Computed values

fergusonite GdTaO$_{4}$ (space group C2/c), face: (0 1 1) / DFT-r2SCAN / proportion of the equilibrium crystal habit covered by {011} faces: 18 %